Computed values

Pd4CuH2 (I4/m) by r2SCAN meta-GGA => magnetization M 0.00 μB per atom
Ga2O5Pt (No. 12) by r²SCAN, Reuss's bound at 300 K => BR (300 K, r2SCAN) 94.1 GPa
MgNiP2O7 (P21) by r²SCAN+U => heat of formation -2.44 eV/atom
ScGa2Al (P4/mmm), (100) surface by r2SCAN meta-GGA => surface energy 1.10 J/m²
GaN4PSi (No. 148) by r2SCAN meta-GGA => energy above the convex hull of competing phases 17 meV per atom, cohesive energy 5.13 eV/atom
Sc4BS3 (I4/mmm) by r2SCAN meta-GGA => heat of formation -1.76 eV/atom
NbSiTc (No. 189) by isotropic Eliashberg theory in PBEsol => Tc (isotropic Migdal–Eliashberg) 13.4 K
O8V3 (No. 65) by Meep, on r²SCAN => wire-grid polarizer extinction ratio at 365 nm 25.0 dB, wire-grid transmission for the passed polarisation at 365 nm 66 %